Computed values

According to r2SCAN+D3(BJ), monoclinic Ga2Si2O7 [C2/m] (in the Al2Si2O7 lattice) has a calculated min. direct gap of 5.179 eV.
According to PET-MAD-S 1.6 (machine-learned potential), orthorhombic Mo4C3 [Cmmm] has a mean atomic volume of 11.1 A^3/atom.